Computed values

compound & space group & system & method & result \\
\hline
Al6 B1 Ga1 N8 & No. 115 & under biaxial strain of -1% in the (001) plane & M06-HF & calculated lowest direct bandgap 10.02 eV \\
Hf1 S1 Se7 Sn3 & No. 156 & - & HSE06+D3(BJ) & calculated lowest direct bandgap 1.608 eV; hole eff. mass (directional harmonic avg.) 0.577 m₀; Hill shear modulus 26.19 GPa; VRH-averaged elastic modulus E 64.83 GPa; C11 126.8 GPa; C12 31.43 GPa \\